Calculated properties

orthorhombic MgHgS2 in Pmc2_1 / WC (remark: doubtful: it includes the strain energy of another functional's geometry) / relative total energy (R-3m phase taken as zero) -34.91 meV per atom
orthorhombic MgHfN2 in Pnma / r2SCAN meta-GGA / relative total energy (R-3m phase taken as zero) 41.83 meV per atom
rhombohedral Bi2Te3 in R3m / optB88-vdW / relative total energy (R-3m phase taken as zero) 19.08 meV per atom
cubic BSe in Fm-3m / HSE06 hybrid DFT (remark: doubtful: it includes the strain energy of another functional's geometry) / relative total energy (R-3m phase taken as zero) 1252 meV per atom
orthorhombic Y2C in Cmcm / AM05 (remark: doubtful: it includes the strain energy of another functional's geometry) / relative total energy (R-3m phase taken as zero) 89.52 meV per atom
tetragonal Ba2STe in P4/mmm / MS0 / relative total energy (R-3m phase taken as zero) 58.49 meV per atom
rhombohedral CaMgSe2 in R3m / RPA@r²SCAN / relative total energy (R-3m phase taken as zero) 87.34 meV per atom
rhombohedral MgCdO2 in R3m / LAK / relative total energy (R-3m phase taken as zero) 52.74 meV per atom
rhombohedral Sr2SeTe in R3m / r2SCAN meta-GGA / relative total energy (R-3m phase taken as zero) 78.66 meV per atom
ScAuS2 in P3m1 / r²SCANh (remark: doubtful: it includes the strain energy of another functional's geometry) / relative total energy (R-3m phase taken as zero) 165.6 meV per atom
Bi2Se2Te in R3m / rev-vdW-DF2 / relative total energy (R-3m phase taken as zero) -39.95 meV per atom
2H-AgAlO2 / PBEsol+D3(BJ) / relative total energy (R-3m phase taken as zero) -0.01 meV per atom
tetragonal Mg2SSe in P-4m2 / r2SCAN meta-GGA / relative total energy (R-3m phase taken as zero) 4.53 meV per atom
CaMgS2 in Cmcm / DFT-LDA (remark: doubtful: it includes the strain energy of another functional's geometry) / relative total energy (R-3m phase taken as zero) 82.61 meV per atom
tetragonal Al2CO in I-42d / r²SCAN+rVV10 (remark: doubtful: it includes the strain energy of another functional's geometry) / relative total energy (R-3m phase taken as zero) 28.33 meV per atom
2H delafossite CuGaO2 / DFT-LDA / relative total energy (R-3m phase taken as zero) 0.07 meV per atom
2H-GaS, relaxed from P63/mmc / PBEsol+D3(BJ) / relative total energy (R-3m phase taken as zero) -6.89 meV per atom
1T-ZrSe2 in P-3m1 / r²SCAN+D3(BJ) / relative total energy (R-3m phase taken as zero) -10.01 meV per atom
rhombohedral Ca2SeTe in R3m / r2SCAN meta-GGA / relative total energy (R-3m phase taken as zero) 85.52 meV per atom